Computed values

Ca2ErTaO6 (space group R3, rhombohedral), (11-20) surface plane; HSE06, as a correction to r2SCAN (remark: 4f levels left out); HSE06 electron affinity 1.06 eV; ionisation potential at the HSE06 level 7.14 eV
Pb2ThO4 (space group I4/mmm, tetragonal); HSE06 hybrid DFT; calculated bandgap 2.82 eV
Tl4Y7UCl28 (space group P1, triclinic); r2SCAN+rVV10; formation energy from the elements -2.39 eV per atom
TiO(OH)2 (titanyl hydroxide) (space group P21/c, monoclinic); r2SCAN meta-GGA; magnetization M 0.00 μB per atom
PbTiO4 (space group Cmm2); r2SCAN+rVV10; ρ 7.26 g/cm^3; cohesive energy of the solid 5.39 eV per atom
Cu2NiSn3S8 (space group R-3m, rhombohedral); r2SCAN+rVV10; formation energy from the elements -0.53 eV per atom
RbBa6SrBi3Te3 (space group R3, rhombohedral), (13-41) surface plane; r2SCAN+rVV10; specific surface energy 0.60 J m-2
LaAl3C3 (space group P63/mmc); r2SCAN meta-GGA; formation energy from the elements -0.26 eV per atom
LiZrTiTaC2S2 (space group R3m, rhombohedral); DFT (PBEsol); ρ 6.51 g/cm^3; E_compound − E_competing phases 28 meV per atom; density of states at the Fermi level 0.20 per eV per atom
SrHPO4 (dibasic strontium phosphate) (space group P-1, triclinic); HSE06 hybrid DFT; calculated bandgap 7.16 eV
MgScO(BO3) (space group Pnma), (210) surface; r2SCAN+rVV10; ionization energy 6.49 eV
Ti6GaC (space group R-3, rhombohedral); r2SCAN meta-GGA (remark: the magnetic order is undecided); highest magnetic moment on any atom 0.09 Bohr magnetons; saturation magnetization 0.10 T; absolute value of the spin polarization at E_F 8 %; E(lowest non-FM order) − E(FM) 3 meV per magnetic atom